{"compound": "MgEu4Pt", "space_group": "No. 216", "method": "PBE+U", "highest spin moment of any atom [μB]": 6.840}